Calculated properties

When an unsupported 5-cation-layer (111) slab cleaved from ferroelectric o-ZrO₂ (Pca21) (polar axis c, with 4 × (O replaced by 2 F) on each face per 46 Å² cell) is calculated with PBEsol on r²SCAN+rVV10 geometries (remark: not checked against measurements), the energy of the uncleaved crystal above the bulk monoclinic phase (space group P21/c) is 52.3 meV per cation and the vacuum level (VL) offset of the +P face with respect to the −P face is -0.62 eV. We ran one-shot HSE06 on r²SCAN+rVV10 orbitals and geometries on a substrate-free HfO₂ film 5 cation layers thick, cut parallel to the (101) plane of the tetragonal P42/nmc crystal (indexed on a 3.6 × 3.6 × 5.2 Å cell, with 4 × (O added as a peroxide) on each face per 45 Å² cell) (remark: not checked against measurements) and found that its energy of the uncleaved crystal above the bulk monoclinic phase (space group P21/c) is 155.5 meV per cation. We ran PBEsol on r²SCAN+rVV10 geometries on an unsupported 4-cation-layer Hf₀.₅Zr₀.₅O₂ (111) slab cleaved from the centrosymmetric orthorhombic Pbcn phase (indexed on a 4.9 × 5.7 × 5.2 Å cell, Hf and Zr in alternate planes, bare) (remark: not checked against measurements) and found that its energy of the uncleaved crystal above the bulk monoclinic phase (space group P21/c) is 146.2 meV per cation.